DFT results

Formula, Space group, Functional, Real part of the dielectric constant at a wavelength of 633 nm, Absorptive part ε2 of the complex permittivity for 633 nm light
rhombohedral Zn₃AuNa₂, R3̄m, DFT-r2SCAN, -20, 14
Ba2LaS3, P-3m1, r2SCAN+rVV10, 1.8, 2.0
La3Pd4In2, C2/m, DFT-r2SCAN, -4.3, 14
orthorhombic SnZnCuZr, Pmmm, DFT-r2SCAN, 8.0, 16
Cr3Rh, Pm-3n, DFT-r2SCAN, 4.9, 28
tetragonal Ga₂Rh₂La, P4/nmm, DFT-r2SCAN, 0.71, 19
orthorhombic Pd₃SbTe, Pmc2₁, DFT-r2SCAN, -4.4, 20
tetragonal Ga₂Nb₂Sc, P4/mbm, DFT-r2SCAN, 3.6, 15
trigonal Pd₁₂Sr₂P₇, P3̄, DFT-r2SCAN, -5.6, 16
cubic BiAgPt₄, F4̄3m, DFT-r2SCAN, -8.1, 28
monoclinic AuPd₆La₂B, C2/m, DFT-r2SCAN, -0.89, 17
orthorhombic GaZn₄Au, Imma, DFT-r2SCAN, -16, 33
YPt3Zn2, P6/mmm, DFT-r2SCAN, -0.51, 20
hexagonal Nb₂Zr₃Ge₃, P6₃/mcm, DFT-r2SCAN, 3.8, 23
tetragonal SnPt₂Ni₂Si, P4mm, DFT-r2SCAN, -1.7, 20
La3RuC4, C2/m, DFT-r2SCAN, -1.9, 14
Y3Pd2Ag, Cmmm, DFT-r2SCAN, -5.1, 9.4
tetragonal NiMgCaGe₂, I4̄m2, DFT-r2SCAN, 2.9, 15
Ni6SbTe2, I4mm, DFT-r2SCAN, -6.1, 13
hexagonal AlCu₂La, P6₃/mmc, DFT-r2SCAN, -8.8, 12
rhombohedral AgPdMgBa, R3m, DFT-r2SCAN, -6.3, 6.8
hexagonal In₃Pt₂La, P6/mmm, DFT-r2SCAN, -5.0, 15
ZrPdCu2, Cmcm, DFT-r2SCAN, 8.0, 25
orthorhombic Pd₂ScGe, Cmcm, DFT-r2SCAN, 2.5, 18